Simulation summary

formula	symmetry	case	method	remark	heat of formation [eV/atom]	lab value
ordered HfS₁.₅Se₀.₅	P3m1	-	r2SCAN meta-GGA	doubtful: it includes the strain energy of another functional's geometry	-1.51	-
Re₂VS₄Se₂	-	two-dimensional (2D) nanosheet	DFT (PBE)	doubtful: it includes the strain energy of another functional's geometry	-0.54	-
PbCd₂SeTe₂	Imm2	-	DFT (PBEsol)	-	-0.32	-
CoCu	P-6m2	-	DFT (PBEsol)	-	0.16	-
IrCoNi₂Si₄	Pm	-	DFT (PBE)	-	-0.51	-
GeSb₂Se₂Te₂	R3m	-	r²SCAN+rVV10	doubtful: it includes the strain energy of another functional's geometry	0.01	-
Ca₃Ag₃PAs₂	P-6	-	PBE+rVV10L	doubtful: it includes the strain energy of another functional's geometry	-0.78	-
PtNi₃Al₄	Pm	-	DFT (PBE)	doubtful: it includes the strain energy of another functional's geometry	-0.67	-
Pb₃HfTi₂O₉	Cmmm	-	DFT (PBEsol)	-	-2.47	-
ordered Sn₀.₂₅Ge₀.₇₅	P-4m2	-	DFT (PBEsol)	-	0.04	-
Cs₂PtCl₄	P4/mmm	-	PET-OMAD-S (machine-learned potential)	-	-1.42	-
TiTaO₄	Cmmm	-	r2SCAN meta-GGA	doubtful: it includes the strain energy of another functional's geometry	-3.15	-
V₂Mn₃CoGa₂	R3m	-	DFT (PBE)	doubtful: it includes the strain energy of another functional's geometry	-0.23	-
TiTa₂NbAl₈	Imm2	-	PET-OMAD-S (machine-learned potential)	-	-0.32	-
LaAlO₃	I4/mcm	-	r2SCAN meta-GGA	doubtful: it includes the strain energy of another functional's geometry	-3.68	LaAlO3 (perovskite, R-3c): formation enthalpy = -1801.6 kJ/mol (298 K)
HfTi₄Nb₂N₇	R3m	-	optB88-vdW	doubtful: it includes the strain energy of another functional's geometry	-1.81	-
AuBiSe2	P3m1	-	DFT (PBEsol)	-	0.02	-
ordered Hf₀.₂₅Zr₀.₅Ti₀.₂₅Si	Pmm2	-	DFT (PBE)	doubtful: it includes the strain energy of another functional's geometry	-0.50	-
HfTa₃Si₄	Pm	-	LAK	doubtful: it includes the strain energy of another functional's geometry	-0.46	-
TaCoNi₂Al₂	Amm2	-	MACE-MPA-0 (machine-learned potential)	doubtful: it relaxed to a cell whose proportions differ from the given one's by over 8%	-0.42	-
Cu₆MnO₈	R-3m	-	DFT (PBE)	doubtful	-0.69	-
KTlI₂	P-3m1	-	RPBE	-	-1.17	-
ordered Sc₀.₂₅Al₀.₇₅N	P3m1	-	SevenNet-l3i5+D3(BJ) (machine-learned potential)	-	-1.53	-
SnGe2C	P3m1	-	rev-vdW-DF2	-	0.42	-
Mg₃As₂	Pn-3m	-	PBE+D3	-	-0.48	Mg3As2 (phase not stated): formation enthalpy = -88.8 kcal/mol (298 K)
ordered SnSe₀.₅Te₁.₅	P3m1	-	rVV10	-	-0.07	-
KLaHfScO₆	F-43m	-	DFT (PBEsol)	-	-3.01	-
HfNb2O6	C222	-	DFT (PBE)	-	-2.57	-
Nb3WO8	P2/m	-	WC	doubtful: it includes the strain energy of another functional's geometry	-2.44	-
Zn2Hg2S2TeSe	Pm	-	DFT (PBE)	-	-0.37	-
HfZr₄C₂P₃	R-3m	-	SevenNet-0 (machine-learned potential)	-	-1.17	-
Co₂Pd	P-6m2	-	AM05	doubtful: it includes the strain energy of another functional's geometry	0.11	-